AM05 predicts that alpha-Li3N (+1% equibiaxial strain in (0001)) has a lowest optical phonon at the zone centre (negative if imaginary) of -59.65 cm⁻¹.
SevenNet-0 (machine-learned potential) predicts that MgCd3Zn2O6 (P3m1) has a lowest optical phonon at the zone centre (negative if imaginary) of 31.88 cm⁻¹.
PET-MAD-S 1.6 (machine-learned potential) gives cubic Cu4SnP4 (P-43m) a lowest optical phonon at the zone centre (negative if imaginary) of 56.81 cm⁻¹.
PBE+D3(BJ) predicts that rhombohedral SbTaC2 (R3m) has a lowest optical phonon at the zone centre (negative if imaginary) of 70.48 cm⁻¹, a mean electronic relative permittivity of 11.63 and a long-wavelength refractive index (mean over directions) of 3.411.
PET-MAD-S 1.6 (machine-learned potential) predicts that CsTlIBr (P4/mmm) has a lowest optical phonon at the zone centre (negative if imaginary) of -41.76 cm⁻¹.
GFN1-xTB (tight binding) gives Al3InP4 (P-43m) (+0.5% biaxial strain in the (001) plane) a lowest optical phonon at the zone centre (negative if imaginary) of 79.54 cm⁻¹.
PET-OMAD-S (machine-learned potential) gives trigonal Sc3Ge2Cl (P-3m1) a lowest optical phonon at the zone centre (negative if imaginary) of 87.02 cm⁻¹.
PBE+D3(BJ) predicts that hexagonal TaTe2 (P63/mmc) has a lowest optical phonon at the zone centre (negative if imaginary) of 27.76 cm⁻¹.
PBE+D3(BJ) predicts that 2H-WSe2 (P63/mmc) (-1.2% biaxial strain in the (0001) plane) has a lowest optical phonon at the zone centre (negative if imaginary) of 27.04 cm⁻¹.
GGA-PBE predicts that cubic ZrO2 (Fm-3m) (at a pressure of 8 GPa) has a lowest optical phonon at the zone centre (negative if imaginary) of 252.2 cm⁻¹.
SevenNet-0 (machine-learned potential) predicts that trigonal LuF3 (P-3m1) (uniaxial ε_[0001] = -3.6%, ε_⊥ = 0) has a lowest optical phonon at the zone centre (negative if imaginary) of 77.54 cm⁻¹.
DFT-LDA gives cubic Al4PN3 (P-43m) a lowest optical phonon at the zone centre (negative if imaginary) of 244.5 cm⁻¹.
GGA-PBE predicts that spinel ZnCr2S4 (Fd-3m) (uniaxial ε_[001] = -1.5%, ε_⊥ = 0) has a lowest optical phonon at the zone centre (negative if imaginary) of 122.7 cm⁻¹.
GGA-PBEsol gives Bi2O2Se (I4/mmm) a lowest optical phonon at the zone centre (negative if imaginary) of 54.77 cm⁻¹.
PET-MAD-S 1.6 (machine-learned potential) gives tetragonal TaNbRu6 (P4/mmm) a lowest optical phonon at the zone centre (negative if imaginary) of 100.2 cm⁻¹.
GFN1-xTB (tight binding) predicts that Al6PAs5 (P3m1) has a lowest optical phonon at the zone centre (negative if imaginary) of 36.64 cm⁻¹.